Calculated properties

1. gas-phase reaction Al(CH3CH(CH3)O)(CH3)2 + Si(NH2)(OSiH3)3 → Al(NHSi(OSiH3)3)(CH3CH(CH3)O)(CH3) + CH4, second reactant: a molecular model of an amino group on oxide; surface modeled: silicon oxynitride: r2SCAN-D4//ωB97X-D3(BJ) (remark: not checked against measurements; the new group bends back onto the metal, which a surface may not allow) ΔH of reaction at 298 K -136.5 kJ mol⁻¹
2. gas-phase reaction CH2CHNCH2 → CH2CH + CH2N: ωB97M-V//PBE0-D3(BJ) (remark: not checked against measurements) molar reaction enthalpy at 298 K 366.1 kJ mol⁻¹
3. gas-phase ligand exchange between AlH(CH3)2 and SiH2Cl2 to form AlH(CH3)Cl and SiH2ClCH3: CCSD(T)//ωB97X-D3(BJ) (remark: not checked against measurements) ΔH of reaction at 298 K -83.5 kJ mol⁻¹
4. the gas-phase reaction NiCl2 + SiH4 → NiHCl + SiH3Cl: ωB97M-V//PBE0-D3(BJ) (remark: not checked against measurements; the program warned about an electronic state) enthalpy change of the reaction at 298 K 59.2 kJ mol⁻¹, free energy change ΔG for the reaction at 298 K, 1 bar 50 kJ mol⁻¹, free energy change ΔG for the reaction at 500 K, 1 bar 43 kJ mol⁻¹, free energy change ΔG for the reaction at 700 K, 1 bar 35 kJ mol⁻¹